First-principles data

DD-PBE0 on HSE06 geometries predicts that a vacancy–nitrogen defect pair (V_O–N_O) in sapphire (aluminum(III) oxide) (charge +2, spin 1/2, about C1 symmetry, nucleus: Al with 4 O at 1.80 to 1.92 Å and 1 N at 1.92 Å, 1.92 Å from the atom with the most spin) (remark: the isotropic part lacks core polarization) has an a_iso(²⁷Al) of -20.6 MHz and a ²⁷Al dipolar hyperfine coupling b (A∥ = a_iso + 2b) of 1.30 MHz.